First-principles data

The O$_{N}$ defect in beta-trisilicon tetranitride (charge -2, spin 1/2, on the N site with 3 Si at a mean 1.74 Å, about C1 symmetry, nucleus: N with 3 Si at 1.73 to 1.78 Å, 1.78 Å from the atom with the most spin) was studied in HSE06 (remark: this charge is never the stable one), where its principal ¹⁴N hyperfine value (smallest in size) equals 40.0 MHz, its principal ¹⁴N hyperfine value (middle in size) equals 40.4 MHz, its principal ¹⁴N hyperfine value (largest in size) equals 46.3 MHz and its core-polarization part of the isotropic ¹⁴N hyperfine coupling equals -1.05 MHz. A vacancy of O next to a vacancy of Si in Si2N2O [Cmc21] (charge -1, spin 1/2, about C1 symmetry, nucleus: N with 3 Si at 1.71 to 1.76 Å, 2.66 Å from the atom with the most spin) was studied in HSE06, where its principal ¹⁴N hyperfine value (smallest in size) equals 5.40 MHz, its principal ¹⁴N hyperfine value (middle in size) equals 5.50 MHz, its principal ¹⁴N hyperfine value (largest in size) equals 12.7 MHz and its core-polarization part of the isotropic ¹⁴N hyperfine coupling equals -2.11 MHz. As on N's site in wurtzite AlN [P63mc] (charge +3, spin 1/2, about C1 symmetry, nucleus: N with 4 Al at 1.83 to 1.92 Å, 3.19 Å from the atom with the most spin, mean of 2 alike) was studied in HSE06, where its principal ¹⁴N hyperfine value (smallest in size) equals 4.88 MHz, its principal ¹⁴N hyperfine value (middle in size) equals 4.91 MHz, its principal ¹⁴N hyperfine value (largest in size) equals 17.5 MHz and its core-polarization part of the isotropic ¹⁴N hyperfine coupling equals -4.11 MHz. Within HSE06, a vacancy of N in wurtzite GaN [P63mc] (charge +2, spin 1/2, about C3v symmetry, nucleus: N with 4 Ga at 1.88 to 2.00 Å, 3.3 Å from the atom with the most spin, mean of 3 alike) (remark: this charge is never the stable one) is found to have a principal ¹⁴N hyperfine value (smallest in size) of 1.99 MHz, a principal ¹⁴N hyperfine value (middle in size) of 2.00 MHz, a principal ¹⁴N hyperfine value (largest in size) of 5.33 MHz and a core-polarization part of the isotropic ¹⁴N hyperfine coupling of -0.99 MHz.